First-principles data

InGaZnO$_4$ in a low-density amorphous state at 5.24 g/cm³, O atom (bonded to 3 Zn; 2.99 Å from the defect) at an O vacancy (charge +2; the missing O was bonded to 1 In, 1 Ga and 1 Zn; nearest metals In at 2.2 Å, Zn at 2.7 Å, Ga at 2.8 Å, Zn at 3.0 Å and Zn at 3.2 Å) by LAK on r2SCAN geometries (remark: such values missed their lab check; a learned potential made the glass) -> ¹⁷O C_Q 3.64 MHz